Calculated properties

- the reaction HCOOH* + Cl* → HCOO* + HCl* on Ru(0001): harmonic transition-state theory on RPBE//rev-vdW-DF2 base-10 logarithm of the per-site forward rate constant in s⁻¹ at 200 °C and unit coverages 1.6, base-10 logarithm of the per-site forward rate constant in s⁻¹ at 300 °C and unit coverages 3.5, base-10 logarithm of the per-site forward rate constant in s⁻¹ at 400 °C and unit coverages 4.8, log10 k$_b$ (s⁻¹ per site, unit coverages) at 300 °C 10.0
- bond scission of adsorbed MoF$_3$ that gives MoF$_2$* and F* on molybdenum (110): harmonic transition-state theory on rev-vdW-DF2 (remark: this method missed its lab check on barriers) lg(k$_{fwd}$/s⁻¹) at 200 °C 9.0, lg(k$_{fwd}$/s⁻¹) at 300 °C 9.7, lg(k$_{fwd}$/s⁻¹) at 400 °C 10.1, log10 k$_b$ (s⁻¹ per site, unit coverages) at 300 °C 5.8
- bond scission of adsorbed CH$_2$NC that gives CHNC* and H* on iridium (111): harmonic transition-state theory on RPBE//rev-vdW-DF2 lg(k$_{fwd}$/s⁻¹) at 200 °C 0.0, lg(k$_{fwd}$/s⁻¹) at 300 °C 2.1, lg(k$_{fwd}$/s⁻¹) at 400 °C 3.5, log10 k$_b$ (s⁻¹ per site, unit coverages) at 300 °C 5.1
- the reaction CHCCH* → CHC* + CH* on Rh(211): harmonic transition-state theory on RPBE//rev-vdW-DF2 (remark: DFT didn't follow the whole path) lg(k$_{fwd}$/s⁻¹) at 200 °C 5.6, lg(k$_{fwd}$/s⁻¹) at 300 °C 6.9, lg(k$_{fwd}$/s⁻¹) at 400 °C 7.8, log10 k$_b$ (s⁻¹ per site, unit coverages) at 300 °C 1.4
- reaction Mo(C6H6)* → Mo(cyclo[CCHCHCHCHCH])* + H* on Si-terminated tetragonal MoSi2(112): harmonic transition-state theory on RPBE//rev-vdW-DF2 lg(k$_{fwd}$/s⁻¹) at 200 °C -6.0, lg(k$_{fwd}$/s⁻¹) at 300 °C -2.7, lg(k$_{fwd}$/s⁻¹) at 400 °C -0.3, log10 k$_b$ (s⁻¹ per site, unit coverages) at 300 °C -4.1